Simulation summary

DFT (r2SCAN) predicts that the B–Mn complex (B<sub>Si</sub>–Mn<sub>i</sub>) in c-Si (defect charge +1, point group C3v) has a ⟨d(B–Si)⟩ (defect B, 4 neighbors, 64-site cell, 1 k-point) of 2.157 Å and a net μ<sub>spin</sub> of 5 Bohr magnetons. PBEsol at r2SCAN's lattice gives C-site B in 4H-SiC (4H polytype, charge state -1, C_3v symmetry) a mean separation of the defect's boron atom from 4 neighbouring silicon atoms of 1.909 Å.